We ran Boltzmann equation in r2SCAN+rVV10 on CaPb4Te5 (I4/m) (temperature: 300) and found that its average lattice thermal conductivity at 300 K from the Boltzmann transport equation with r2SCAN is 1.43 W/m·K, its lattice thermal conductivity along the least conductive direction at 300 K (BTE, r2SCAN) is 1.30 W/m·K, its lattice thermal conductivity anisotropy ratio κ_max/κ_min at 300 K (BTE, r2SCAN) is 1.30, its mean relative phonon linewidth at 300 K (BTE, r2SCAN) is 4.04 % and its relative coherence contribution to the lattice thermal conductivity at 300 K (BTE, r2SCAN) is 13.29 %.
We ran Boltzmann equation in r2SCAN+rVV10 on Ga2 Te5 (I4/m, No. 87) (temperature: 300) and found that its average lattice thermal conductivity at 300 K from the Boltzmann transport equation with r2SCAN is 3.10 W/m·K, its lattice thermal conductivity along the least conductive direction at 300 K (BTE, r2SCAN) is 2.53 W/m·K, its lattice thermal conductivity anisotropy ratio κ_max/κ_min at 300 K (BTE, r2SCAN) is 1.67, its mean relative phonon linewidth at 300 K (BTE, r2SCAN) is 1.16 % and its relative coherence contribution to the lattice thermal conductivity at 300 K (BTE, r2SCAN) is 1.55 %.